Computed values

r2SCAN+rVV10 gives CdLi4As2 (space group No. 25) a volume of 17.0 Å³/atom. at 0 K, r2SCAN gives Cd5B3O9Cl (space group No. 8) a largest clamped Pockels coefficient r of 3.59 pm/V, a largest clamped n³r over the permittivity along the field of 1.87 pm/V and a clamped n³r in the best direction of 25.0 pm/V. a calculation of effective masses (r2SCAN on HSE06's structure, without spin-orbit coupling) predicts that Zn3YN3 (space group No. 176) has a hole mass in the lightest direction of 0.17 mₑ, a hole mass in the heaviest direction of 1.25 mₑ, a holes' distance to the next band at their edge of 1.22 eV, an electrons' least distance to the next band, among the states near their edge of 0.65 eV, a holes' least distance to the next band, among the states near their edge of 0.97 eV and a mean mass of the heavier carrier in r2SCAN of 0.41 mₑ. r2SCAN+rVV10 predicts that AlAuSe2 (space group No. 115) has a net moment of 0.00 μB/atom. r2SCAN meta-GGA predicts that Li2HgSnSe4 (space group I-42m) has an energy of formation of -0.80 eV/atom. r2SCAN+rVV10 predicts that TlRbTe2O6 (space group No. 160) has a volume of 14.2 Å³/atom. r2SCAN+rVV10 gives AuK2H2 (space group No. 139) a net moment of 0.00 μB/atom. r2SCAN meta-GGA predicts that PdSrS (space group No. 63) has a volume of 22.5 Å³/atom. r2SCAN+rVV10 predicts that CdYCsSe3 (space group No. 63) has a density of 5.08 g/cm³, an energy above competing phases of -7 meV/atom and a cohesive energy of 4.03 eV/atom. As measured, it has a density of 5.114 g/cm³ (orthorhombic, 153 K, calculated from X-ray cell). r2SCAN+rVV10 gives K3Au4Zn5 (space group P-3m1) a net moment of 0.00 μB/atom. r2SCAN meta-GGA gives Nb3O7F (space group No. 35) a density of 4.29 g/cm³, an energy above competing phases of 54 meV/atom and a cohesive energy of 6.55 eV/atom. Measurements on Nb3O7F (orthorhombic, Cmmm) find a density of 4.37 g/cm³ (calculated from X-ray cell). r2SCAN meta-GGA gives FeGeO3 (space group P-1) a largest atomic moment of 3.41 μB, a magnetisation of 0.92 T and a lead of parallel spins over the best other order of 5 meV per magnetic atom. r2SCAN meta-GGA predicts that NaTaS2 (space group P63/mmc) has a calculated least direct gap of 1.59 eV. r2SCAN+rVV10 gives orthorhombic CuSe a width of the clear window above the lowest plasmon of 0.00 eV, a width of the hyperbolic range of photon energy of 0.52 eV, a chroma C* of 13, a lightness L* of 63, a redness a* of -11 and a yellowness b* of 7. r2SCAN+rVV10 gives Sc4NaSe5 (space group No. 87) a least plasma energy over polarisations of 3.20 eV, a share of sunlight that a flat surface absorbs of 55 %, a plasmonic quality −ε1/ε2 at 633 nm of 0.00, a reflectance at 633 nm of 16 %, a transmittance of daylight through a film 200 nm thick of 15 % and a contrast of the reflectance between polarisations at 633 nm of 7 points. GW (G₀W₀@r2SCAN) predicts that NaKTeS2 (space group No. 36) has a calculated band gap of 2.14 eV. DFT-LDA predicts that BeWB (space group No. 187) has a depth of absorption at 30.4 nm by TDDFT of 22.4 nm, a depth of absorption at 58.4 nm by TDDFT of 6.8 nm, a reflectance at 30.4 nm by TDDFT of 0.30 % and a reflectance at 58.4 nm by TDDFT of 44.1 %. r2SCAN, for one domain at 0 K predicts that Na3AsS3 (space group No. 198) has a size of the longitudinal piezoelectric coefficient d along c of 0.0 pC/N. r2SCAN+rVV10 gives Y3Rh2Si3 (space group Cmcm) an energy of formation of -1.07 eV/atom. r2SCAN, of the electrons alone predicts that LiCaVO4 (space group Imma) has a refractive index of 1.862 and a birefringence of 0.052. r2SCAN meta-GGA predicts that Ca2NaN (space group No. 164) has an energy of formation of -0.66 eV/atom. HSE06 hybrid DFT predicts that Li2VOF5 (space group Imm2) has a calculated band gap of 5.12 eV. HSE06 hybrid DFT predicts that Be4ZnS5 (space group No. 36) has a calculated band gap of 4.75 eV. DFT (PBEsol) predicts that MgIr8 (space group I4/mmm) (wavelength: 633, thickness: 10) has a yellowness b* of 3, a chroma C* of 3, a share of sunlight that a flat surface absorbs of 25 %, a transmittance of daylight through a film 10 nm thick of 12 %, a width of the hyperbolic range of photon energy of 0.00 eV and a contrast of the reflectance between polarisations at 633 nm of 3 points. HSE06, of the electrons alone, at long wavelengths predicts that NbBiPb2O6 (space group No. 146) has a birefringence of 0.148 and a refractive index of 2.280. r2SCAN+rVV10 predicts that BeZrTe (space group I4/mmm) has an energy of formation of -0.35 eV/atom. Boltzmann equation in r2SCAN+U predicts that NiSrF6 (space group No. 148) (temperature: 300) has a mean lattice thermal conductivity at 300 K by the Boltzmann equation in r2SCAN of 2.66 W/(m K). r2SCAN meta-GGA gives LiHCl2 (space group No. 166) a density of 1.81 g/cm³, an energy above competing phases of 42 meV/atom and a cohesive energy of 2.91 eV/atom. r2SCAN meta-GGA gives RhBiO3 (space group No. 62) a density of 9.82 g/cm³, an energy above competing phases of 25 meV/atom and a cohesive energy of 4.32 eV/atom. r2SCAN meta-GGA predicts that Pt3Ta2S8 (space group No. 55) has an energy of formation of -0.88 eV/atom. r2SCAN meta-GGA predicts that ScAl3O6 (space group C222) has an energy of formation of -3.22 eV/atom. r2SCAN meta-GGA gives BaHf2S4 (space group P2/m) a volume of 24.6 Å³/atom.